Computed values

Ba8Ta7O24 [P3m1] was studied in r2SCAN meta-GGA, where its plasma frequency along a equals 1.37 eV, its plasma frequency along b equals 1.37 eV and its plasma frequency along c equals 0.04 eV.
Na4TiO4 (sodium titanium oxide) [P-1] (start: r²SCAN) was studied in G0W0@r²SCAN, where its least direct gap by G0W0 from r2SCAN equals 6.07 eV and its excess of the least direct gap over the band gap by G0W0 from r2SCAN equals 0.06 eV.
Sc4As3Se [Cmmm] was studied in r2SCAN meta-GGA, where its phonon-limited resistivity at 300 K along the best direction equals 16.33 μΩ cm.
The (112) surface of Ca2LaAgF8 [I4/mmm] was studied in r2SCAN meta-GGA, where its surface energy equals 0.46 J/m².